First-principles data

NaInS2 (space group R-3m) / DFT-r2SCAN / average Bader volume per Na atom 9.3 Å^3 / average Bader volume per In atom 15.0 Å^3 / average Bader volume per S atom 29.8 Å^3
C5H16Cl2MgO9P2 (space group #2) / r2SCAN+rVV10 / average Bader volume per Mg atom 4.7 Å^3 / average Bader volume per H atom 4.9 Å^3 / average Bader volume per C atom 9.1 Å^3 / average Bader volume per P atom 3.4 Å^3 / average Bader volume per O atom 16.4 Å^3 / average Bader volume per Cl atom 29.0 Å^3
Er3Pt2Ga9 (space group #71) / DFT-r2SCAN / average Bader volume per Er atom 16.2 Å^3 / average Bader volume per Pt atom 23.1 Å^3 / average Bader volume per Ga atom 17.4 Å^3
Gd2ReB6 (space group #55) / DFT-r2SCAN / average Bader volume per Gd atom 14.3 Å^3 / average Bader volume per Re atom 15.5 Å^3 / average Bader volume per B atom 9.2 Å^3
YNi5B2 (space group #71) / DFT-r2SCAN / average Bader volume per Y atom 13.3 Å^3 / average Bader volume per Ni atom 11.5 Å^3 / average Bader volume per B atom 8.7 Å^3
Ba2Pt4AgZn3 (space group #115) / DFT-r2SCAN / average Bader volume per Ba atom 23.9 Å^3 / average Bader volume per Pt atom 24.9 Å^3 / average Bader volume per Ag atom 19.5 Å^3 / average Bader volume per Zn atom 14.2 Å^3
thallium aluminum molybdate (space group #164) / DFT-r2SCAN / average Bader volume per Tl atom 28.0 Å^3 / average Bader volume per Al atom 3.2 Å^3 / average Bader volume per Mo atom 11.4 Å^3 / average Bader volume per O atom 17.1 Å^3
Rb3Bi2NpSe6 (space group #12) / r2SCAN+rVV10 / average Bader volume per Rb atom 28.5 Å^3 / average Bader volume per Bi atom 24.2 Å^3 / average Bader volume per Np atom 22.7 Å^3 / average Bader volume per Se atom 37.4 Å^3